Calculated properties

r2SCAN gives a two-dimensional crystal of HfSn$_4$SSe$_9$ a lattice parameter a of 3.805 Å, a b of 16.66 Å and a thickness d from the bottommost to the topmost atom of 3.338 Å.
PBEsol predicts that Ge replacing In in rhombohedral InAlSb$_2$ in R3m (-1% biaxial strain in the (0001) plane (cubic {111}), 1 in 7 substituted) has a lattice parameter a of 4.440 Å, a lattice constant c of 22.14 Å, an average of the 4 shortest interatomic distances from the doping site of 2.689 Å and an atomic volume change ΔΩ/Ω$_0$ of 0.290 %.
r2SCAN gives Sc replacing Hf in monoclinic Ba$_2$LaHfO$_6$ in C2/m (on 1 of 4 sublattice sites) a lattice parameter a of 10.65 Å, a b of 6.138 Å, a lattice constant c of 6.217 Å, an average of the 6 shortest interatomic distances from the doping site of 2.104 Å and an atomic volume change ΔΩ/Ω$_0$ of -0.296 %.
r2SCAN predicts that Zn replacing As in orthorhombic Sr$_5$BiAs$_2$ in Fmmm (on 1 of 8 sublattice sites) has a lattice parameter a of 11.99 Å, a b of 12.38 Å, a lattice constant c of 14.87 Å and an atomic volume change ΔΩ/Ω$_0$ of 0.167 %.
r2SCAN predicts that monoclinic Ca$_6$ZnAl in C2/m has a lattice parameter a of 7.545 Å, a b of 7.545 Å and a lattice constant c of 10.24 Å.
r2SCAN predicts that orthorhombic Al$_2$PAs in C222 has a lattice parameter a of 5.580 Å, a b of 16.73 Å and a lattice constant c of 5.572 Å.
r2SCAN gives Nb2Rh in I4/mcm a lattice parameter a of 6.258 Å, a lattice constant c of 5.235 Å, a crystal density of 9.355 g/cm³, an average nearest-neighbor distance of 2.676 Å and a shortest interatomic contact of 2.617 Å.
r2SCAN gives Si replacing C (site 1 of 4) in rhombohedral Ta$_5$Ti$_2$C$_7$ in R-3m (14.3% Si substitution) a lattice parameter a of 3.113 Å, a lattice constant c of 58.45 Å, an average of the 6 shortest interatomic distances from the doping site of 2.807 Å and an atomic volume change ΔΩ/Ω$_0$ of 7.591 %.